Computed values

Compound; Symmetry; Method; Result
Ba2MnNbO6; I4/mmm; HSE; calculated lowest direct bandgap 2.82 eV
C₁₃H₂₀BNO₂; P1̄; r2SCAN+rVV10 shifted to the HSE06 gap; "static index of refraction (electronic only) 1.67; optical permittivity ε_opt 2.78; refractive index n (λ = 589 nm) 1.69; optical birefringence (λ → ∞) 0.150; birefringence at 589 nm 0.167; Abbe number 38"
Ag₄CaSc; Cmmm; r²SCAN; "Ca 3d contribution to N(EF) in states per eV per Ca atom 0.49; Sc 3d contribution to N(EF) in states per eV per Sc atom 1.29; Ag 4d contribution to N(EF) in states per eV per Ag atom 0.026"
Ca₃Ge₂Pd₄; C2/m; r²SCAN; atomic volume 20.8 Å3/atom